- NH2/NH-terminated β-Si3N4(0001) (6.0 NH2 nm⁻², 6.0 NH nm⁻²), band of the Si-N stretch of NH2 bonded to Si (3 modes per cell) at the reacting site before the step N-H* + RuCp2 → N-Ru(C5H5)* + CpH, computational cell 1.5 nm² in area: PBEsol (remark: such values missed their lab check in r2SCAN+rVV10) intensity-weighted mean harmonic frequency 827 cm-1
- wurtzite GaN, complex of a nitrogen self-interstitial and a scandium dopant on a gallium site (N_i–Sc_Ga), charge 0, C1 but nearly Cs symmetry, local vibrational mode: the 2nd highest of 3, an asymmetric Ga-N-Sc stretch: r2SCAN vibrational frequency in the harmonic approximation 793 cm-1, harmonic wavenumber after ¹⁴N → ¹⁵N isotopic substitution at the defect N atom 776 cm-1, harmonic vibrational wavenumber after ¹⁴N → ¹⁵N isotopic substitution of one N atom 1.34 Å from the defect's N 789 cm-1
- amorphous SiO2 with 4.1 OH per nm², band of the bend of OH bonded to Si (mixed with the Si-O stretch of OH bonded to Si; the lower in wavenumber of 2 such; one mode per cell) at the reacting site before the step O-SiHCl2* + H2O → O-SiHCl(OH)* + HCl (earlier: SiHCl3 binds at O-H and loses Cl as HCl), 1.5 nm² cell: rev-vdW-DF2 (remark: such values missed their lab check in r2SCAN+rVV10; one small patch, and a learned potential made the glass) vibrational frequency in the harmonic approximation 974 cm-1
- clean Si(001)-2×1, band of the antisymmetric B-H stretch of BH2 bonded to C and Si (one mode per cell) at the reacting site after the step BH3(g) → BH2* + H* (at the two atoms of one dimer (bare Si and bare C)), 2.4 nm² cell: rev-vdW-DF2 (remark: the product may have lower forms) vibrational frequency in the harmonic approximation 2543 cm-1
- bare Ru(0001), band of the symmetric Ru-N stretch of N bonded to two C and two Ru (mixed with the motion of the slab's own bonds; one mode per cell) at the reacting site after the step SiMe3* → SiMe2* + Me* (earlier: SiMe3(NMe2) dissociates at its bond to NMe2), 1.0 nm² cell: PBEsol (remark: such values missed their lab check in r2SCAN+rVV10; the product may have lower forms) vibrational frequency in the harmonic approximation 312 cm-1
- bixbyite In2O3, complex of a nitrogen dopant on an oxygen site and a nitrogen dopant on an oxygen site (N_O–N_O), charge +2, C2 symmetry, local vibrational mode: the only one, mainly a stretch of N-N: r2SCAN (remark: its lab check passed, but had no case like this) vibrational frequency in the harmonic approximation 1361 cm-1, vibrational frequency in the harmonic approximation with both defect N atoms labeled as ¹⁵N rather than ¹⁴N 1315 cm-1
- OH/H-terminated GaAs(110) (one OH on each surface Ga, one H on each surface As), band of the antisymmetric Si-C stretch of CH3 bonded to Si (mixed with the rock of CH3 bonded to Si; 2 modes per cell) at the reacting site after the step O-H* + SiMe3(NMe2) → O-SiMe3* + HNMe2, computational cell 1.4 nm² in area: r²SCAN+rVV10 (remark: the product may have lower forms) intensity-weighted mean harmonic frequency 680 cm-1, harmonic wavenumber after deuteration (H → D) 554 cm-1
- a-InGaZnO4 with 6.9 surface OH sites per nm², band of the bend of NH bonded to C and Si (the lower in wavenumber of 2 such; one mode per cell) at the reacting site before the step O-SiH2(NHtBu)* + H2O → O-SiH2(OH)* + tBuNH2 (earlier: SiH2(NHtBu)2 binds at O-H and loses NHtBu as tBuNH2), computational cell 1.2 nm² in area: rev-vdW-DF2 (remark: such values missed their lab check in r2SCAN+rVV10; one small patch, and a learned potential made the glass) vibrational frequency in the harmonic approximation 859 cm-1
- aminated monoclinic HfO2(001) bearing 3.8 μ-NH2 and 3.8 μ-OH per nm², band of the twist of NH2 bonded to two Hf (one mode per cell) at the reacting site after the step N-H* + MoO2Cl2 → N-MoO2Cl* + HCl, computational cell 1.1 nm² in area: r²SCAN+rVV10 (remark: such values missed their lab check in r2SCAN+rVV10; the product may have lower forms) vibrational frequency in the harmonic approximation 695 cm-1
- bare Ge(100), with buckled dimers (p(2×2)), band of the umbrella of CH3 bonded to C (mixed with the wag of CH2 bonded to C and N; 4 modes per cell) at the reacting site after the step Hf(NEtMe)4 → Hf(NEtMe)3* + NEtMe*, 1.3 nm² cell: PBEsol (remark: another conformer than in r2SCAN+rVV10; the product may have lower forms) intensity-weighted mean harmonic frequency 1333 cm-1
- bare Mo(110) surface, band of the rock of NH2 bonded to two Mo (mixed with the twist of NH2 bonded to two Mo; 2 modes per cell) at the reacting site after the step N2H4 → NH2* + NH2* (N2H4 dissociates at its N-N bond), computational cell 1.1 nm² in area: PBEsol (remark: such values missed their lab check in r2SCAN+rVV10; the product may have lower forms) intensity-weighted mean harmonic frequency 593 cm-1
- bare (-111) surface of monoclinic ZrO2, band of the Hf-O stretch of O bonded to Hf and two Zr (mixed with the skeletal bend at Zr bonded to seven O; one mode per cell) at the reacting site before the step HfCl3* → HfCl2* + Cl* (earlier: HfCl4 dissociates at its bond to Cl), computational cell 1.3 nm² in area: PBEsol (remark: such values missed their lab check in r2SCAN+rVV10) vibrational frequency in the harmonic approximation 662 cm-1